Compound; Symmetry; Method; Result
Ir-Sn compound IrSn4; P3121; r2SCAN; "Ir root mean square displacement (1D RMSD) at 298 K 0.069 angstrom; Sn root mean square displacement (1D RMSD) at 298 K 0.087 angstrom"
Ti-W compound TiW3; Immm; r2SCAN; "Ti root mean square displacement (1D RMSD) at 298 K 0.059 angstrom; W root mean square displacement (1D RMSD) at 298 K 0.051 angstrom"
double perovskite Sr2CaIrO6; -; r2SCAN; "Sr root mean square displacement (1D RMSD) at 298 K 0.090 angstrom; Ca root mean square displacement (1D RMSD) at 298 K 0.072 angstrom; Ir root mean square displacement (1D RMSD) at 298 K 0.057 angstrom; O root mean square displacement (1D RMSD) at 298 K 0.093 angstrom"
Ir-In compound IrIn3; Pnma; r2SCAN; "Ir root mean square displacement (1D RMSD) at 298 K 0.075 angstrom; In root mean square displacement (1D RMSD) at 298 K 0.095 angstrom"
potassium manganese bromide (K4MnBr6); R-3c; r2SCAN+U+rVV10; "K root mean square displacement (1D RMSD) at 298 K 0.170 angstrom; Mn root mean square displacement (1D RMSD) at 298 K 0.131 angstrom; Br root mean square displacement (1D RMSD) at 298 K 0.149 angstrom"
ordered ZrSe0.5S1.5; C2/m; r2SCAN+rVV10; "Zr root mean square displacement (1D RMSD) at 298 K 0.106 angstrom; Se root mean square displacement (1D RMSD) at 298 K 0.096 angstrom; S root mean square displacement (1D RMSD) at 298 K 0.097 angstrom"
BaLaAgTe2Se; Cmcm; r2SCAN+rVV10; "Ag root mean square displacement (1D RMSD) at 298 K 0.131 angstrom; Ba root mean square displacement (1D RMSD) at 298 K 0.112 angstrom; La root mean square displacement (1D RMSD) at 298 K 0.095 angstrom; Te root mean square displacement (1D RMSD) at 298 K 0.103 angstrom; Se root mean square displacement (1D RMSD) at 298 K 0.100 angstrom"
ordered Hg0.125Cd0.875Te; F-43m; r2SCAN+rVV10; "Hg root mean square displacement (1D RMSD) at 298 K 0.193 angstrom; Cd root mean square displacement (1D RMSD) at 298 K 0.163 angstrom; Te root mean square displacement (1D RMSD) at 298 K 0.142 angstrom"
barium thulium zinc oxide (Ba5Tm8Zn4O21); I4/m; r2SCAN; "Ba root mean square displacement (1D RMSD) at 298 K 0.080 angstrom; Tm root mean square displacement (1D RMSD) at 298 K 0.062 angstrom; Zn root mean square displacement (1D RMSD) at 298 K 0.072 angstrom; O root mean square displacement (1D RMSD) at 298 K 0.081 angstrom"
cobalt manganese oxide (Co3MnO8); P63mc; r2SCAN+U; "Co root mean square displacement (1D RMSD) at 298 K 0.053 angstrom; Mn root mean square displacement (1D RMSD) at 298 K 0.055 angstrom; O root mean square displacement (1D RMSD) at 298 K 0.065 angstrom"
NiSbAsO6; P-31c; r2SCAN+U; "Ni root mean square displacement (1D RMSD) at 298 K 0.070 angstrom; Sb root mean square displacement (1D RMSD) at 298 K 0.057 angstrom; As root mean square displacement (1D RMSD) at 298 K 0.055 angstrom; O root mean square displacement (1D RMSD) at 298 K 0.069 angstrom"
strontium magnesium ruthenium oxide (Sr10MgRu4O20); I4/m; r2SCAN; "Sr root mean square displacement (1D RMSD) at 298 K 0.080 angstrom; Mg root mean square displacement (1D RMSD) at 298 K 0.068 angstrom; Ru root mean square displacement (1D RMSD) at 298 K 0.054 angstrom; O root mean square displacement (1D RMSD) at 298 K 0.091 angstrom"
calcium tin iridium oxide (Ca2SnIrO6); P21/c; r2SCAN; "Ca root mean square displacement (1D RMSD) at 298 K 0.080 angstrom; Sn root mean square displacement (1D RMSD) at 298 K 0.056 angstrom; Ir root mean square displacement (1D RMSD) at 298 K 0.051 angstrom; O root mean square displacement (1D RMSD) at 298 K 0.081 angstrom"
NH4V(NH3)O(PO4); P21; r2SCAN+U+rVV10; "V root mean square displacement (1D RMSD) at 298 K 0.097 angstrom; P root mean square displacement (1D RMSD) at 298 K 0.090 angstrom; O root mean square displacement (1D RMSD) at 298 K 0.120 angstrom; N root mean square displacement (1D RMSD) at 298 K 0.120 angstrom; H root mean square displacement (1D RMSD) at 298 K 0.186 angstrom"
thorium triselenide; P21/m; r2SCAN+rVV10; "Th root mean square displacement (1D RMSD) at 298 K 0.093 angstrom; Se root mean square displacement (1D RMSD) at 298 K 0.116 angstrom"
CoRhAsO6; P-31c; r2SCAN+U; "Co root mean square displacement (1D RMSD) at 298 K 0.069 angstrom; Rh root mean square displacement (1D RMSD) at 298 K 0.052 angstrom; As root mean square displacement (1D RMSD) at 298 K 0.057 angstrom; O root mean square displacement (1D RMSD) at 298 K 0.069 angstrom"
calcium monophosphide; P-62m; r2SCAN; "Ca root mean square displacement (1D RMSD) at 298 K 0.091 angstrom; P root mean square displacement (1D RMSD) at 298 K 0.089 angstrom"
BaSrMgAsP; Cmc21; r2SCAN+rVV10; "Ba root mean square displacement (1D RMSD) at 298 K 0.110 angstrom; Sr root mean square displacement (1D RMSD) at 298 K 0.100 angstrom; Mg root mean square displacement (1D RMSD) at 298 K 0.103 angstrom; As root mean square displacement (1D RMSD) at 298 K 0.092 angstrom; P root mean square displacement (1D RMSD) at 298 K 0.101 angstrom"
perovskite NaCoF3; -; r2SCAN+U; "Na root mean square displacement (1D RMSD) at 298 K 0.128 angstrom; Co root mean square displacement (1D RMSD) at 298 K 0.082 angstrom; F root mean square displacement (1D RMSD) at 298 K 0.115 angstrom"
Na3AlH6; P21/c; r2SCAN; "Na root mean square displacement (1D RMSD) at 298 K 0.145 angstrom; Al root mean square displacement (1D RMSD) at 298 K 0.101 angstrom; H root mean square displacement (1D RMSD) at 298 K 0.180 angstrom"
strontium copper chromium sulfide (SrCuCrS3); P21/m; r2SCAN; "Sr root mean square displacement (1D RMSD) at 298 K 0.098 angstrom; Cu root mean square displacement (1D RMSD) at 298 K 0.111 angstrom; Cr root mean square displacement (1D RMSD) at 298 K 0.077 angstrom; S root mean square displacement (1D RMSD) at 298 K 0.085 angstrom"
potassium plumbate; Pnma; r2SCAN; "K root mean square displacement (1D RMSD) at 298 K 0.133 angstrom; Pb root mean square displacement (1D RMSD) at 298 K 0.094 angstrom; O root mean square displacement (1D RMSD) at 298 K 0.128 angstrom"
BaPtSn3; I4mm; r2SCAN; "Ba root mean square displacement (1D RMSD) at 298 K 0.104 angstrom; Pt root mean square displacement (1D RMSD) at 298 K 0.090 angstrom; Sn root mean square displacement (1D RMSD) at 298 K 0.095 angstrom"
TeO3; Pnma; r2SCAN; "Te root mean square displacement (1D RMSD) at 298 K 0.048 angstrom; O root mean square displacement (1D RMSD) at 298 K 0.075 angstrom"